{"compound": "tetragonal AlMg2AgTe4", "space_group": "I-42m", "method": "HSEsol", "ΔHf [eV atom⁻¹]": -0.7}
{"compound": "orthorhombic Zr6ZnN4", "space_group": "Cmcm", "method": "r2SCAN+rVV10", "elongation of the Wulff shape": 1.08, "equilibrium crystal shape (ECS) flatness": 1.044, "fraction of the Wulff shape covered by the predominant {hkl} family [%]": 39, "Wulff-averaged surface energy [J/m²]": 2.13, "E_form (5 nm NP) [eV atom⁻¹]": -1.319, "equilibrium morphology sphericity": 0.91}
{"compound": "tetragonal MgLa2BaO5", "space_group": "I4/mcm", "method": "r2SCAN+rVV10", "B0 [GPa]": 118}
{"compound": "YAl7N8", "space_group": "Cm", "system": "(021) surface", "method": "r2SCAN", "γ_surf [J/m²]": 1.8}
{"compound": "monoclinic V4FeNiO12", "space_group": "C2", "method": "r2SCAN", "cell volume per atom [A^3/atom]": 13}
{"compound": "Ni2SiO4", "space_group": "Fd-3m", "system": "(210) surface", "method": "r2SCAN+U", "remark": "may be polar", "γ_surf [J/m²]": 1.9}
{"compound": "cubic Au7PS6", "space_group": "P213", "method": "r2SCAN", "B0 [GPa]": 8}
{"compound": "cubic TcW6Ba24SbO48", "space_group": "Fm-3m", "method": "r2SCAN", "cell volume per atom [A^3/atom]": 17}
{"compound": "BaBS3", "space_group": "P21/c", "method": "G0W0@r2SCAN (with r2SCAN's spin-orbit coupling added)", "minimum vertical band gap from one-shot GW with spin-orbit coupling [eV]": 4.60, "lowest direct bandgap relative to the fundamental bandgap (one-shot GW with spin-orbit interaction) [eV]": 0.09}
{"compound": "orthorhombic Sn2Rh2Ti", "space_group": "Pmmn", "system": "(100) face", "method": "r2SCAN", "electron work function [eV]": 4.3}
{"compound": "Rb2Al2Sb2O7", "space_group": "P-3m1", "method": "HSE06", "calculated VBM–CBM gap [eV]": 4.6}
{"compound": "orthorhombic SnCo2Er2", "space_group": "Cmmm", "system": "(111) face", "method": "r2SCAN", "electron work function [eV]": 4.0}